DFT results

crystal	symmetry	functional	result
Cr5MoGe2	P-4m2	SevenNet-l3i5 (machine-learned potential)	arithmetic mean of the Voigt and Reuss shear moduli 69.43 GPa; Young's modulus (Voigt–Reuss–Hill average) 189.0 GPa; maximum phonon frequency at Γ (simulation cell) 315.4 cm-1; ΔH_mix relative to Cr3Ge (Pm-3n) and Mo3Ge (Pm-3n) 32.7 meV atom⁻¹; Poisson's ratio from the Hill-averaged bulk and shear moduli 0.361; aggregate compressional wave velocity VP 6.213 km s⁻¹
YAuAgAl	F-43m	PET-OMAD-S (machine-learned potential)	arithmetic mean of the Voigt and Reuss shear moduli 7.81 GPa; Young's modulus (Voigt–Reuss–Hill average) 22.82 GPa; stiffness matrix element C11 112.7 GPa; stiffness matrix element C12 87.23 GPa; stiffness matrix element C44 5.57 GPa; Poisson's ratio from the Hill-averaged bulk and shear moduli 0.460
Ag1 Mo6	No. 69	EAM (force field)	arithmetic mean of the Voigt and Reuss shear moduli 95.44 GPa; Young's modulus (Voigt–Reuss–Hill average) 249.2 GPa; Poisson's ratio from the Hill-averaged bulk and shear moduli 0.305; aggregate compressional wave velocity VP 5.793 km s⁻¹; polycrystalline shear wave velocity 3.067 km s⁻¹; Debye temperature derived from elastic moduli 405.2 K
NaLiCaMgBr6	R3	PET-MAD-S 1.6 (machine-learned potential)	arithmetic mean of the Voigt and Reuss shear moduli 12.36 GPa; Young's modulus (Voigt–Reuss–Hill average) 31.71 GPa; stiffness matrix element C11 37.94 GPa; stiffness matrix element C12 14.55 GPa; stiffness matrix element C13 18.30 GPa; stiffness matrix element C33 42.05 GPa
As8 Hf2 Ni3 Zr2	No. 115	MACE-MPA-0 (machine-learned potential)	arithmetic mean of the Voigt and Reuss shear moduli 59.04 GPa; Young's modulus (Voigt–Reuss–Hill average) 154.4 GPa; stiffness matrix element C11 212.8 GPa; stiffness matrix element C12 98.79 GPa; stiffness matrix element C13 105.2 GPa; stiffness matrix element C33 165.2 GPa
As4 La3 Sc1 Te4	No. 6	MACE-MPA-0 (machine-learned potential)	arithmetic mean of the Voigt and Reuss shear moduli 30.46 GPa; Young's modulus (Voigt–Reuss–Hill average) 77.34 GPa; maximum phonon frequency at Γ (simulation cell) 191.3 cm-1; ΔH_mix relative to ScAsTe (Pnma) and LaAsTe (Pnma) 22.21 meV atom⁻¹; Poisson's ratio from the Hill-averaged bulk and shear moduli 0.270; aggregate compressional wave velocity VP 3.881 km s⁻¹
HfTi3MoIr3	C2/c	MACE-MPA-0 (machine-learned potential)	arithmetic mean of the Voigt and Reuss shear moduli 71.05 GPa; Young's modulus (Voigt–Reuss–Hill average) 190.6 GPa; maximum phonon frequency at Γ (simulation cell) 275.5 cm-1; ΔH_mix relative to Ti4MoIr3 (I4/mmm) and Hf4MoIr3 (I4/mmm) 25.43 meV atom⁻¹; Poisson's ratio from the Hill-averaged bulk and shear moduli 0.342; aggregate compressional wave velocity VP 4.740 km s⁻¹
In3Ga2As2Sb3	I-4m2	PBEsol	arithmetic mean of the Voigt and Reuss shear moduli 24.53 GPa; Young's modulus (Voigt–Reuss–Hill average) 63.32 GPa; stiffness matrix element C11 85.11 GPa; stiffness matrix element C12 27.10 GPa; stiffness matrix element C13 38.96 GPa; stiffness matrix element C33 72.95 GPa
Cu1 Sc1 Se2	No. 10	PBEsol	arithmetic mean of the Voigt and Reuss shear moduli 34.76 GPa; Young's modulus (Voigt–Reuss–Hill average) 88.98 GPa; Poisson's ratio from the Hill-averaged bulk and shear moduli 0.280
Ba1 La1 Sb1	No. 139	PET-OMat-S (machine-learned potential)	arithmetic mean of the Voigt and Reuss shear moduli 15.53 GPa; Young's modulus (Voigt–Reuss–Hill average) 39.62 GPa; Poisson's ratio from the Hill-averaged bulk and shear moduli 0.276; aggregate compressional wave velocity VP 2.976 km s⁻¹; polycrystalline shear wave velocity 1.655 km s⁻¹; Debye temperature derived from elastic moduli 162.0 K
Ti3Nb2CN4	C2/m	SevenNet-l3i5 (machine-learned potential)	arithmetic mean of the Voigt and Reuss shear moduli 139.6 GPa; Young's modulus (Voigt–Reuss–Hill average) 358.8 GPa; Poisson's ratio from the Hill-averaged bulk and shear moduli 0.285
Cl4 Cs2 Yb1	No. 139	PET-OMat-S (machine-learned potential)	arithmetic mean of the Voigt and Reuss shear moduli 6.31 GPa; Young's modulus (Voigt–Reuss–Hill average) 16.76 GPa; stiffness matrix element C11 42.55 GPa; stiffness matrix element C12 5.53 GPa; stiffness matrix element C13 6.56 GPa; stiffness matrix element C33 26.94 GPa
Al4 Co6 Mo1 Ti1	No. 139	PET-OMat-S (machine-learned potential)	arithmetic mean of the Voigt and Reuss shear moduli 93.51 GPa; Young's modulus (Voigt–Reuss–Hill average) 239.8 GPa; maximum phonon frequency at Γ (simulation cell) 395.4 cm-1; ΔH_mix relative to MoCo3Al2 (P4/mmm) and TiCo3Al2 (P4/mmm) 25.49 meV atom⁻¹; Poisson's ratio from the Hill-averaged bulk and shear moduli 0.282; aggregate compressional wave velocity VP 6.667 km s⁻¹
BaMg2AuSi	I4mm	PET-OMat-S (machine-learned potential)	arithmetic mean of the Voigt and Reuss shear moduli 23.83 GPa; Young's modulus (Voigt–Reuss–Hill average) 61.05 GPa; stiffness matrix element C11 83.31 GPa; stiffness matrix element C12 21.35 GPa; stiffness matrix element C13 36.01 GPa; stiffness matrix element C33 65.19 GPa
Ga1 Mg1 Sc1 Se4	No. 16	SevenNet-0 (machine-learned potential)	arithmetic mean of the Voigt and Reuss shear moduli 11.71 GPa; Young's modulus (Voigt–Reuss–Hill average) 31.29 GPa; maximum phonon frequency at Γ (simulation cell) 254.2 cm-1; ΔH_mix relative to MgSc2Se4 (P-42m) and MgGa2Se4 (P-42m) 23.87 meV atom⁻¹; Poisson's ratio from the Hill-averaged bulk and shear moduli 0.336; aggregate compressional wave velocity VP 3.513 km s⁻¹
In2Al3Sb5	I-4m2	PET-MAD-S 1.6 (machine-learned potential)	arithmetic mean of the Voigt and Reuss shear moduli 23.47 GPa; Young's modulus (Voigt–Reuss–Hill average) 60.39 GPa; stiffness matrix element C11 83.82 GPa; stiffness matrix element C12 21.54 GPa; stiffness matrix element C13 36.73 GPa; stiffness matrix element C33 67.20 GPa